crystal & symmetry & case & functional & remark & result \\
\hline
Ag$_{10}$Si$_{3}$S$_{11}$ & P$\bar{1}$ & silver interstitial & DD-RSH-CAM & - & (0/+) level relative to the valence band maximum 2.39 eV; (0/+) level's depth below the conduction band minimum 0.03 eV \\
Cu$_{2}$HgGeSeS$_{3}$ & Cm & lanthanum-for-mercury substitution & DD-RSH-CAM & - & (0/+) level relative to the valence band maximum 1.26 eV; (0/+) level's depth below the conduction band minimum 0.00 eV \\
cadmium zinc selenide (CdZnSe$_{2}$) & R3m & missing selenium atom, Wyckoff position 3a (0, 0, 0.62) & HSE & - & (0/2+) level relative to the valence band maximum 0.66 eV; (0/2+) level's depth below the conduction band minimum 1.07 eV \\
Ag2Mo2O7 & P-1 & Ta on Mo's site, site 2i at 0.24 0.73 0.04 & r2SCAN with HSE06 band edges & - & (−/0) level relative to the valence band maximum 0.97 eV; (−/0) level's depth below the conduction band minimum 2.11 eV \\
TiO$_{2}$(B) & C2/m & aluminum-for-titanium substitution, site multiplicity 4, Wyckoff letter i, coordinates 0.19, 0, 0.78 & r2SCAN with HSE06 band edges & further charges may be stable & (−/0) level relative to the valence band maximum 1.13 eV; (−/0) level's depth below the conduction band minimum 3.24 eV \\
SrSn$_{2}$Cl$_{6}$·5H$_{2}$O & C2/c & oxygen-on-chlorine antisite, 8f lattice site located at 0.14, 0.17, 0.96 & r2SCAN+rVV10 with HSE06 band edges & - & (−/+) level relative to the valence band maximum 1.47 eV; (−/+) level's depth below the conduction band minimum 3.35 eV \\
strontium bismuth oxide (Sr$_{2}$Bi$_{2}$O$_{5}$) & P2$_{1}$/m & fluorine-for-oxygen substitution, 4f site at (0.19, 0.51, 0.93) & HSE & - & (0/+) level relative to the valence band maximum 2.77 eV; (0/+) level's depth below the conduction band minimum 0.45 eV; (−/0) level relative to the valence band maximum 2.89 eV; (−/0) level's depth below the conduction band minimum 0.32 eV \\
Sr$_{2}$SmSbO$_{6}$ & P2$_{1}$/c & nitrogen-for-oxygen substitution, on the 4e position, fractional coordinates 0.27, 0.69, 0.04 & DD-RSH-CAM & further charges may be stable; 4f levels left out & (−/0) level relative to the valence band maximum 3.68 eV; (−/0) level's depth below the conduction band minimum 3.48 eV \\
cesium erbium cadmium telluride (CsErCdTe$_{3}$) & Cmcm & barium-for-cesium substitution & r2SCAN+rVV10 with HSE06 band edges & 4f levels left out & (−/+) level relative to the valence band maximum 1.90 eV; (−/+) level's depth below the conduction band minimum 0.29 eV \\
mercury cadmium sulfide (HgCd$_{2}$S$_{3}$) & Cc & missing sulfur atom, Wyckoff position 4a (0.37, 0.42, 0.12) & r2SCAN+rVV10 with HSE06 band edges & further charges may be stable & (0/2+) level relative to the valence band maximum 0.83 eV; (0/2+) level's depth below the conduction band minimum 0.69 eV \\
lithium hafnium oxide (Li$_{2}$HfO$_{3}$) & C2/c & neodymium-for-lithium substitution, on the 4e position, fractional coordinates 0, 0.24, 0.25 & r2SCAN with HSE06 band edges & 4f levels left out & (2−/−) level relative to the valence band maximum 5.67 eV; (2−/−) level's depth below the conduction band minimum 0.35 eV; (3−/2−) level relative to the valence band maximum 5.93 eV; (3−/2−) level's depth below the conduction band minimum 0.08 eV \\
indium aluminum antimonide (InAlSb$_{2}$) & I$\bar{4}$2d & oxygen-for-antimony substitution & r2SCAN+rVV10 with HSE06 band edges & further charges may be stable & (−/+) level relative to the valence band maximum 0.39 eV; (−/+) level's depth below the conduction band minimum 0.94 eV \\
Cu$_{2}$CdGeSe$_{3}$S & Cm & holmium-for-cadmium substitution & r2SCAN with HSE06 band edges & 4f levels left out & (0/+) level relative to the valence band maximum 1.01 eV; (0/+) level's depth below the conduction band minimum 0.01 eV \\
Ba$_{2}$GeS$_{4}$ & Pnma & antimony-for-germanium substitution & DD-RSH-CAM & The perfect crystal gains by a distortion that a defect or a carrier set off in another calculation, so it is probably unstable at 0 K, and these numbers are for the undistorted form & (−/+) level relative to the valence band maximum 2.06 eV; (−/+) level's depth below the conduction band minimum 2.02 eV \\
tungsten molybdenum selenide (W$_{2}$MoSe$_{6}$) & P$\bar{6}$m2 & rhenium-for-molybdenum substitution & r2SCAN+rVV10 with HSE06 band edges & - & (0/+) level relative to the valence band maximum 0.98 eV; (0/+) level's depth below the conduction band minimum 0.55 eV \\
brownmillerite-type Ca$_{2}$Al$_{2}$O$_{5}$ & - & missing calcium atom & HSE & - & (2−/−) level relative to the valence band maximum 0.80 eV; (2−/−) level's depth below the conduction band minimum 4.55 eV \\